First-principles data

AlScLa₂O₆ [R-3] by DFT-LDA (remark: doubtful: it includes the strain energy of another functional's geometry) → ΔEf -3.8 eV per atom
Al₈Co₄Y [I4/mmm] by DFT (PBE) (remark: doubtful: it includes the strain energy of another functional's geometry) → ΔEf -0.5 eV per atom
PtAu [P-6m2] by DFT (PBE) → ΔEf 0.1 eV per atom
YAl5N6 [P-3m1] by PET-OMAD-S (machine-learned potential) → ΔEf -1.3 eV per atom
ZrHf₃C₃P [Pmmm] by r2SCAN meta-GGA → ΔEf -1.1 eV per atom
W₂S₃Se [P3m1] by MACE-MPA-0 (machine-learned potential) (remark: doubtful: it includes the strain energy of another functional's geometry) → ΔEf -0.7 eV per atom
Ni₂YP₂C [I4/mmm] by PET-OMat-S (machine-learned potential) → ΔEf -0.6 eV per atom
V₂ScN₂Cl [P-6m2] by DFT (PBEsol) → ΔEf -1.2 eV per atom
Nb₂CdZnO₇ [Imma] by MACE-MPA-0 (machine-learned potential) → ΔEf -2.2 eV per atom
Ti₃Ge₂Si [P6₃/mmc] by AM05 (remark: doubtful: it includes the strain energy of another functional's geometry) → ΔEf -0.5 eV per atom
Ge2Sc2Te5 [P-3m1], P-3m1 order with 14% unlike pairs by rev-vdW-DF2 → ΔEf -0.7 eV per atom
Nb₄Ta₂HfN₇ [C2/m] by DFT (PBEsol) (remark: doubtful: it includes the strain energy of another functional's geometry) → ΔEf -1.3 eV per atom